DFT results

Formula & Symmetry & Functional & Formation energy from the elements [eV per atom] & experiment \\
\hline
BiCa₃O₆ & R3̄ & DFT-r2SCAN & -2.25 & - \\
SiSe & Cmc21 & DFT-r2SCAN & -0.34 & - \\
pyrite-type RuSe₂ & - & DFT-r2SCAN & -0.52 & formation enthalpy = -38.6 kcal/mol (298 K) \\
BaPdH3 & P63/mmc & DFT-r2SCAN & -0.43 & - \\
CoNSr & P4₂/mmc & DFT-r2SCAN & -0.58 & - \\
GeS₃Tl₂ & P1̄ & r2SCAN+rVV10 & -0.50 & - \\
CoRh4Si2 & R-3m & DFT-r2SCAN & -0.59 & - \\
half-Heusler PdSnTi & - & DFT-r2SCAN & -0.64 & - \\
As₂Rb₄S₅ & Cc & r2SCANh & -0.99 & - \\
FeGa₅Rh₄ & P4/mmm & DFT-r2SCAN & -0.58 & - \\
CTi₂Tl & P6₃/mmc & DFT-r2SCAN & -0.68 & - \\
C₈TaTi₇ & Fm3̄m & DFT-r2SCAN & -0.98 & - \\
Pd₇Sc & Fm3̄m & DFT-r2SCAN & -0.45 & - \\
Y3Ni4As4 & Immm & DFT-r2SCAN & -0.98 & - \\
Ag₃SiTe₄ & I4̄2m & r2SCAN+rVV10 & -0.05 & - \\
GeOsTi & Ima2 & DFT-r2SCAN & -0.58 & - \\
Al2VO5 & C2/c & r2SCANh & -3.07 & - \\
CaH₄Sr & Pnma & DFT-r2SCAN & -0.65 & - \\
Cd₄Se₅Zn & R3m & HSE06+D3 & -0.70 & - \\
elpasolite Cs₂F₆NaY & - & r2SCAN+rVV10 & -3.65 & - \\
C₂F₆Te₂ & P2₁/c & r2SCAN+D4 & -1.28 & - \\
Ag₂MnS₄Sn & Pmn2₁ & DFT-r2SCAN & -0.53 & - \\
CrF₆Rb₂ & I4/mmm & DFT-r2SCAN & -3.03 & - \\
N₆Ta₃Y & Ia3̄ & DFT-r2SCAN & -1.39 & - \\